{"formula": "MnPO4", "sg": "C2/c", "xc": "a test of r²SCAN+U's magnetic order (no splitting calculated)", "HSE06-calculated average altermagnetic (AM) splitting of opposite-spin bands [eV]": 0.000}
{"formula": "LiNbO3-type MnTiO3", "xc": "HSE06", "HSE06-calculated average altermagnetic (AM) splitting of opposite-spin bands [eV]": 0.020}
{"formula": "AlV2O4", "sg": "I41/amd", "xc": "HSE06", "HSE06-calculated average altermagnetic (AM) splitting of opposite-spin bands [eV]": 0.212}
{"formula": "BaMn2SbP", "sg": "I4mm, tetragonal", "xc": "a study of an altermagnet's splitting in HSE06 (with r²SCAN's k-mesh correction)", "remark": "from a coarse k-mesh", "HSE06-calculated average altermagnetic (AM) splitting of opposite-spin bands [eV]": 0.129}
{"formula": "CuHgO2", "sg": "I4_1/a, tetragonal", "xc": "a study of an altermagnet's splitting in HSE06 (with r²SCAN+U's k-mesh correction)", "remark": "from a coarse k-mesh", "HSE06-calculated average altermagnetic (AM) splitting of opposite-spin bands [eV]": 0.082}
{"formula": "Cr2SiO4", "sg": "Fddd, orthorhombic", "xc": "a test of r²SCAN+U's magnetic order (no splitting calculated)", "HSE06-calculated average altermagnetic (AM) splitting of opposite-spin bands [eV]": 0.000}
{"formula": "CuMoO4-III", "xc": "a test of r²SCAN+U's magnetic order (no splitting calculated)", "remark": "not an altermagnet", "HSE06-calculated average altermagnetic (AM) splitting of opposite-spin bands [eV]": 0.000}
{"formula": "CrZrO4", "sg": "I4_1md, tetragonal", "xc": "a test of r²SCAN's magnetic order (no splitting calculated)", "remark": "not an altermagnet", "HSE06-calculated average altermagnetic (AM) splitting of opposite-spin bands [eV]": 0.000}
{"formula": "Fe2VO5", "sg": "Cc, monoclinic", "xc": "HSE06", "HSE06-calculated average altermagnetic (AM) splitting of opposite-spin bands [eV]": 0.049}
{"formula": "BaCo2O3", "sg": "Fdd2, orthorhombic", "xc": "HSE06", "HSE06-calculated average altermagnetic (AM) splitting of opposite-spin bands [eV]": 0.034}
{"formula": "Li6Mn2O5F3", "sg": "Cc, monoclinic", "xc": "HSE06", "HSE06-calculated average altermagnetic (AM) splitting of opposite-spin bands [eV]": 0.434}
{"formula": "FeSbO4", "sg": "P-42_1m, tetragonal", "xc": "a test of r²SCAN+U's magnetic order (no splitting calculated)", "HSE06-calculated average altermagnetic (AM) splitting of opposite-spin bands [eV]": 0.000}
{"formula": "MnScF6", "sg": "C2/c, monoclinic", "xc": "a test of r²SCAN+U's magnetic order (no splitting calculated)", "remark": "not an altermagnet", "HSE06-calculated average altermagnetic (AM) splitting of opposite-spin bands [eV]": 0.000}
{"formula": "In2IrO6", "sg": "P4_2/mnm, tetragonal", "xc": "a test of r²SCAN's magnetic order (no splitting calculated)", "remark": "not an altermagnet", "HSE06-calculated average altermagnetic (AM) splitting of opposite-spin bands [eV]": 0.000}
{"formula": "Fe5V4O15", "sg": "C2/c, monoclinic", "xc": "HSE06", "HSE06-calculated average altermagnetic (AM) splitting of opposite-spin bands [eV]": 0.125}
{"formula": "PbCuO2", "sg": "Imma", "xc": "HSE06", "HSE06-calculated average altermagnetic (AM) splitting of opposite-spin bands [eV]": 0.049}
{"formula": "Ba3Mn3O7", "sg": "Cc, monoclinic", "xc": "HSE06", "HSE06-calculated average altermagnetic (AM) splitting of opposite-spin bands [eV]": 0.034}
{"formula": "CuO", "sg": "P4_2/m, tetragonal", "xc": "a test of r²SCAN's magnetic order (no splitting calculated)", "HSE06-calculated average altermagnetic (AM) splitting of opposite-spin bands [eV]": 0.000}
{"formula": "SrCu2O3", "sg": "I4_1/amd, tetragonal", "xc": "a test of r²SCAN+U's magnetic order (no splitting calculated)", "remark": "not an altermagnet", "HSE06-calculated average altermagnetic (AM) splitting of opposite-spin bands [eV]": 0.000}
{"formula": "Ti2SnRu3O12", "sg": "I41md", "xc": "HSE06", "HSE06-calculated average altermagnetic (AM) splitting of opposite-spin bands [eV]": 0.103}
{"formula": "ordered CoI0.5Br1.5", "sg": "C2, monoclinic", "xc": "a study of an altermagnet's splitting in HSE06 (with r²SCAN+U's k-mesh correction)", "remark": "from a coarse k-mesh", "HSE06-calculated average altermagnetic (AM) splitting of opposite-spin bands [eV]": 0.061}
{"formula": "GaV2O4", "sg": "I4_1/amd, tetragonal", "xc": "HSE06", "HSE06-calculated average altermagnetic (AM) splitting of opposite-spin bands [eV]": 0.191}
{"formula": "NaRuO2F2", "sg": "P-42_1m, tetragonal", "xc": "a study of an altermagnet's splitting in HSE06 (with r²SCAN's k-mesh correction)", "remark": "from a coarse k-mesh", "HSE06-calculated average altermagnetic (AM) splitting of opposite-spin bands [eV]": 0.155}
{"formula": "Ba3Ir2O9", "sg": "R-3c, rhombohedral", "xc": "a test of r²SCAN's magnetic order (no splitting calculated)", "remark": "not an altermagnet", "HSE06-calculated average altermagnetic (AM) splitting of opposite-spin bands [eV]": 0.000}
{"formula": "Li3FeN2", "sg": "I-42d, tetragonal", "xc": "HSE06", "HSE06-calculated average altermagnetic (AM) splitting of opposite-spin bands [eV]": 0.046}
{"formula": "V2NF3", "sg": "P4/mmm", "xc": "a test of r²SCAN+U's magnetic order (no splitting calculated)", "remark": "not an altermagnet", "HSE06-calculated average altermagnetic (AM) splitting of opposite-spin bands [eV]": 0.000}
{"formula": "InOsO4", "sg": "Pnc2, orthorhombic", "xc": "a test of r²SCAN's magnetic order (no splitting calculated)", "remark": "not an altermagnet", "HSE06-calculated average altermagnetic (AM) splitting of opposite-spin bands [eV]": 0.000}
{"formula": "Cu3Be2O5", "sg": "P-4m2, tetragonal", "xc": "a study of an altermagnet's splitting in HSE06 (with r²SCAN+U's k-mesh correction)", "remark": "from a coarse k-mesh", "HSE06-calculated average altermagnetic (AM) splitting of opposite-spin bands [eV]": 0.135}
{"formula": "LiFeO2", "sg": "Pna21", "xc": "a study of an altermagnet's splitting in HSE06 (with r²SCAN+U's k-mesh correction)", "remark": "from a coarse k-mesh", "HSE06-calculated average altermagnetic (AM) splitting of opposite-spin bands [eV]": 0.022}
{"formula": "NiVO(AsO4)", "sg": "Pnma", "xc": "a test of r²SCAN+U's magnetic order (no splitting calculated)", "HSE06-calculated average altermagnetic (AM) splitting of opposite-spin bands [eV]": 0.000}
{"formula": "Co2VO5", "sg": "Pnnm, orthorhombic", "xc": "a test of r²SCAN+U's magnetic order (no splitting calculated)", "remark": "not an altermagnet", "HSE06-calculated average altermagnetic (AM) splitting of opposite-spin bands [eV]": 0.000}
{"formula": "Rb2PdCr2Se4", "sg": "Fmmm", "xc": "a test of r²SCAN+rVV10's magnetic order (no splitting calculated)", "remark": "not an altermagnet", "HSE06-calculated average altermagnetic (AM) splitting of opposite-spin bands [eV]": 0.000}